1. tetragonal RuMn4Nb5(110) surface [P4/mmm, tetragonal], 4.3 Å film: HISS calculated band gap 0.00 eV
2. YbAu2Si2, (100) film, about 11 Å thick, with Ag for the outermost Au: HSE06 calculated band gap 0.00 eV
3. tetragonal vanadium(IV) oxide (VO2) [I4/m, tetragonal], (101) surface, 8.1 Å film: HSE06 (remark: doubtful) calculated band gap 0.97 eV [experiment: bulk VO2 (monoclinic M1, P21/c): band gap 0.7 eV (approximate, insulating phase below 68 C)]
4. Al2Cu3Au2, (001)-oriented film, about 13 Å thick (on the ordered crystal's own axes): HISS calculated band gap 0.00 eV
5. monoclinic SnSrS2(100) surface [P21/m, monoclinic], 8.4 Å film: HISS calculated band gap 2.09 eV
6. SrTcO3 [C2/m]: LDA calculated band gap 0.34 eV
7. monoclinic In6TeS2Se3 [Cm, monoclinic], atomically thin sheet, 1 layer: LDA calculated band gap 1.41 eV
8. monoclinic CoFeTe4 [P2/m, monoclinic], atomically thin sheet, 2 layers: HSE06 calculated band gap 0.00 eV
9. tetragonal ZnCr4V5 [P4/mmm, tetragonal]: HSE12s calculated band gap 0.00 eV
10. tetragonal IrRuBaGe2 [I-4m2, tetragonal]: HSE06 calculated band gap 0.00 eV
11. triclinic Sn2Cd2As3Sb [P1, triclinic]: HSE06 calculated band gap 0.15 eV
12. CsHgFCl2 [P21/m], (010) surface, 11.2 Å film: sX-LDA calculated band gap 3.84 eV
13. trigonal PdCaSeO6(11-20) surface [P312, trigonal], 7.5 Å film: HSE06 calculated band gap 1.91 eV
14. In2GaAlSe6 [C2/c], (001) surface, 5.3 Å film: HISS calculated band gap 2.78 eV
15. CsCN4O2 [P-1]: r2SCAN calculated band gap 1.64 eV
16. monoclinic CuNi(001) surface [C2/m, monoclinic], 11.5 Å film: LDA calculated band gap 0.00 eV